First-principles data

PBEsol gives tetragonal Na2Mg2PAs (space group P4mm, no. 99) a B0 of 37 GPa.

vdW-DF2 gives trigonal BaLuO6Br (space group P312, no. 149) a cell volume per atom of 17 Å3/atom.

r²SCAN predicts that LaCu2Ag3 (space group P6/mmm) has a ρλ figure of merit for c-axis transport of 7.452 10⁻¹⁶ Ω m².

PBEsol gives rhombohedral potassium magnesium antimonide KMg4Sb3 (space group R-3m, no. 166) a conduction-band effective mass of 0.29 mₑ.

PBEsol predicts that tetragonal CaMgAgAlS4 (space group I-4, no. 82) has a formation energy per atom of -1.2 eV per atom.

HSE06+D3 predicts that monoclinic BiSI (space group P2_1/m, no. 11) has a mean distance d_avg of the 3 nearest atoms from the I site of 3.269 angstrom.

PBE0 predicts that half-Heusler TiCoSb (space group F-43m) has a calculated Eg (direct) of 3.293 eV.

PBEsol gives orthorhombic BaAu2GaIn intermetallic (space group F222, no. 22) a near-Fermi-level density of states (DOS, window half-width ≈ 0.4 eV) of 0.547 states/eV per atom and a highest zone-center phonon frequency of the computed cell of 157.8 cm-1.

r²SCAN gives tetragonal Ga6P3As2Sb (space group P-4m2, no. 115) (remark: doubtful) a κL,c(300 K) of 18.82 W/mK.

PBEsol gives monoclinic Ta2Ru2CN (space group Pm, no. 6) an electron-phonon resistivity at 300 K of 112 μΩ-cm.

LDA gives lonsdaleite Ge (+0.8% biaxial strain in the (0001) plane) a calculated band-gap energy of 0.0 eV.

HLE16 predicts that tetragonal cesium thallium bromide Cs4TlBr5 (space group I4, no. 79) (+1% biaxial strain in the (001) plane) has a mean clamped-ion dielectric constant of 2.235, a long-wavelength refractive index n∞ averaged over polarisation directions of 1.495 and a ne − no of 0.002.

r²SCAN predicts that cubic barium gallium hydride BaGaH5 (space group F-43m, no. 216) has a lowest zone-center optical phonon frequency (negative if imaginary) of 112.6 cm-1.

LDA predicts that Hg2SbPO4I2 (space group Pm) has a cell volume per atom of 20 Å3/atom.

r²SCAN predicts that rhombohedral CdB2PbO6 (space group R-3, no. 148) (+1.2% biaxial strain in the (10-10) plane) has an ε(0) of 11.

HSE06 gives orthorhombic titanium iron oxide TiFeO3 (space group Amm2, no. 38) (remark: doubtful) a calculated band-gap energy of 1.4 eV.

r²SCAN predicts that wurtzite BeS has a lowest zone-center optical phonon frequency (negative if imaginary) of 165.8 cm-1, a κl,avg (300 K) of 120.4 W/mK, a κph(300 K) perpendicular to the c axis of 121.2 W/mK, a κL,c(300 K) of 118.8 W/mK and an isotopically pure lattice thermal conductivity κ_pure at 300 K, averaged over x, y and z of 129.4 W/mK.

LDA gives SrCo2In2 (space group I4/mmm) a cell volume per atom of 19 Å3/atom.

PBEsol predicts that orthorhombic ordered BaSe0.8Te0.2 (space group Immm, no. 71) has a polycrystalline transverse sound velocity of 2.046 km s⁻¹ and an elastic Debye temperature θD of 204.3 K.

r²SCAN gives rhombohedral zinc tin oxide ZnSnO3 (space group R3c, no. 161) (on the lattice of CdSnO3) a mean NN distance of 2.070 angstrom and a mean distance d_avg of the 3 nearest atoms from the Zn site of 2.058 angstrom.

PBEsol predicts that monoclinic Hg2Zn2Se3Te (space group Cm, no. 8) (-1.2% biaxial strain in the (001) plane) has a lowest zone-center optical phonon frequency (negative if imaginary) of 20.62 cm-1.

HSE06 predicts that WO3 (space group P4/nmm) (-1.2% biaxial strain in the (100) plane) has a highest zone-center phonon frequency of the computed cell of 1088 cm-1, a strain energy of 3.027 meV per atom and an average in-plane normal stress (+ tensile, − compressive) of -2.964 GPa.

PET-MAD-S 1.6+D3(BJ) (machine-learned potential) predicts that InGa2Al3Sb6 (space group P3m1) has a Voigt–Reuss–Hill shear modulus of 25.36 GPa, an isotropic Young's modulus in the Voigt–Reuss–Hill (VRH) scheme of 65.09 GPa, an elastic stiffness c11 of 88.65 GPa, an elastic stiffness c12 of 33.20 GPa, an elastic stiffness c13 of 27.39 GPa and an elastic stiffness c33 of 97.14 GPa.

PBEsol+SOC gives tetragonal MoNi6Al intermetallic (space group P4/mmm, no. 123) a near-Fermi-level density of states (DOS, window half-width ≈ 0.2 eV) of 0.801 states/eV per atom.